- HfTi3N4 (space group Pm-3m), spin-orbit: if heavy: Eliashberg theory (on r²SCAN's linear response, with PBEsol's spin-orbit correction) superconducting Tc within the isotropic approximation to Eliashberg theory 13.9 K, anisotropic Eliashberg Tc with the r2SCAN functional (incl. SOC correction, if any) 14.4 K, electron-phonon mass enhancement parameter λ 0.87, r2SCAN logarithmically averaged phonon energy ħω_log, with the spin-orbit coupling correction if any 27.5 meV, electronic heat capacity coefficient calculated with r2SCAN, after any correction for spin-orbit interaction 14.69 mJ/(mol K²), London penetration depth λL in the clean limit 35 nm
- antimonselite (antimony selenide), carriers: electrons: HSE06 minimum direct CB1–CB2 splitting near the conduction band bottom (HSE06, SOC neglected, up to 5 eV) 0.00 eV